Crystal & Space group & Method & Remark & Average electron effective mass [m₀] \\
\hline
Al1 Ga1 In1 P1 Te3 & No. 8 & HSE & doubtful & 0.17 \\